Calculated properties

When cyclo[CH₂CH₂CH₂CH₂CH]* → cyclo[CH₂CH₂CH₂CHCH]* + H* on the Al/Cu-terminated η2-CuAl(001) surface (axes b < c < a) is calculated with rev-vdW-DF2 (remark: this method missed its lab check), the activation barrier from the adsorbed reactant is 1.12 eV.
When a single Ni adatom on monolayer h-BN under 1.5% of biaxial tension is calculated with HSE06+D3(BJ)//r2SCAN+rVV10 (remark: the same calculation in r2SCAN+rVV10 missed its lab check on metal adatoms), the adsorption energy from the free atom (negative if bound) is -0.251 eV.
We ran LAK on r2SCAN geometries on a Ga atom (with a share of the trapped electrons; neighbours O at 1.92, 2.01 and 2.02 Å; nearest metal Zn at 2.70 Å; 1.53 Å from the defect) at an O vacancy holding one H (charge -1; as H on metal; the missing O was bonded to 1 Ga and 2 Zn; nearest metals Ga at 1.5 Å, Zn at 1.5 Å, Zn at 1.9 Å, Zn at 3.1 Å and Zn at 3.2 Å) in amorphous Ga-Zn-O with Ga:Zn = 1:5 (remark: such values missed their lab check; a learned potential made the glass; it may ionize in a larger cell; metals trap two of the electrons, and in HSE06 such forms are almost never as stable as charge +1) and found that its quadrupole coupling C_Q of ⁷¹Ga is -28.3 MHz and its field-gradient asymmetry η is 0.23.
We ran r2SCAN molecular dynamics on the recoil ejection of SiO from the surface of β-Si₃N₄(101̄0), initially bare, with 2 N replaced by 3 O at 3.0 per nm² (one trajectory at a recoil energy of 13.9 eV, collective outward-normal kick to SiO including bridging ligands, 2 Si-N, 1 Si-O and 1 O-Si surface bonds, Si 0.88 Å below the highest atom, 1.32 nm² cell, 0 K) and found that its angle of its flight from the normal (as the SiO2 comes clear) is 47 degrees, its kinetic energy of its lateral motion (as the SiO2 comes clear) is 0.61 eV, its kinetic energy of its rotation and vibration (as the SiO2 comes clear) is 0.73 eV, its kinetic energy of the slab (as the SiO2 comes clear) is 2.19 eV and its largest displacement in the slab (as the SiO2 comes clear) is 0.85 Å.